Task: estimate the r2SCAN meta-GGA result for Cd1 Sn5 Te6 (C2/m) (under uniaxial strain of +2% in the [010] direction).
Answer: longest Te–neighbour distance in the first coordination sphere 3.229 Å and mean strain normal to the load axis -0.619 %